- Na₂BePbP₂ in P3m1, -3% biaxial strain in (0001), no Poisson relaxation: HSE06 average nearest-neighbour interatomic distance 2.549 Å, minimum distance from Pb to its nearest neighbors 2.584 Å, largest Pb–ligand distance in the first coordination shell 2.584 Å
- ordered Hf₀.₅Ti₂.₅Ga₂ in P4/m, at the lattice parameters of HfTi₅Si₄: r2SCAN average nearest-neighbour interatomic distance 2.523 Å, average Ga-site bond length (9 nearest neighbors) 2.620 Å